DFT results

Q: What does TASK give for an atomically thin sheet of Po3Bi2 [R-3m, No. 166] (layer count 1)?
A: The electron affinity is 3.86 eV.